DFT results

SrSn<sub>3</sub>Te<sub>4</sub> [Pm-3m, #221] / r2SCAN+rVV10 / magnetic moment: 0.0 μB per atom
Ba<sub>3</sub>Sn<sub>2</sub> [P4/mbm, #127] / r2SCAN (remark: the magnetic order is undecided) / magnetic moment: 0.1 μB per atom